According to r2SCAN, Y2CoIn8 (P4/mmm) has a rms displacement at 298 K (Y, c) of 0.087 Å, a rms displacement at 298 K (Y, perpendicular to c) of 0.083 Å, a rms displacement at 298 K (Co, c) of 0.096 Å, a rms displacement at 298 K (Co, perpendicular to c) of 0.082 Å, a rms displacement at 298 K (In, c) of 0.096 Å and a rms displacement at 298 K (In, perpendicular to c) of 0.098 Å.
According to r2SCAN, Y6RuO12 (yttrium ruthenium oxide) (R-3) has a rms displacement at 298 K (Y, c) of 0.068 Å, a rms displacement at 298 K (Y, perpendicular to c) of 0.070 Å, a rms displacement at 298 K (Ru, c) of 0.057 Å, a rms displacement at 298 K (Ru, perpendicular to c) of 0.058 Å, a rms displacement at 298 K (O, c) of 0.078 Å and a rms displacement at 298 K (O, perpendicular to c) of 0.084 Å.
At the r2SCAN+U level, Dy2Co(SO4)2(TeO3)2 (P-1) shows a rms displacement at 298 K (Te, a) of 0.078 Å, a rms displacement at 298 K (Te, b) of 0.085 Å, a rms displacement at 298 K (Te, c) of 0.083 Å, a rms displacement at 298 K (S, a) of 0.095 Å, a rms displacement at 298 K (S, b) of 0.079 Å and a rms displacement at 298 K (S, c) of 0.080 Å.
At the r2SCAN level, Y2CF2 (P-3m1) shows a rms displacement at 298 K (Y, c) of 0.066 Å, a rms displacement at 298 K (Y, perpendicular to c) of 0.066 Å, a rms displacement at 298 K (C, c) of 0.079 Å, a rms displacement at 298 K (C, perpendicular to c) of 0.073 Å, a rms displacement at 298 K (F, c) of 0.086 Å and a rms displacement at 298 K (F, perpendicular to c) of 0.090 Å.